DFT results

[HISS] Mg3ZnO4 (Imm2), (100) surface, 7.0 Å film: VBM depth below vacuum = 6.6 eV